Formula, Space group, Functional, Result
La7Co2Zn2, Cmmm, r²SCAN, "optical dielectric constant (real part, 633 nm) -3.1; Im(ε) at 633 nm 23"
monoclinic RbScCr₂O₈, C2/m, r²SCAN, average net Bader charge per Rb atom 0.92 e; average net Bader charge per Sc atom 2.18 e; average net Bader charge per Cr atom 2.22 e; average net Bader charge per O atom -0.94 e
VMo2Te6, C2/m, r2SCAN+rVV10, ρλ along the worst axis 190 ×10⁻¹⁶ Ω m²
orthorhombic AgAu₁₄Ga, Amm2, r²SCAN, ρλ along the worst axis 13.4 ×10⁻¹⁶ Ω m²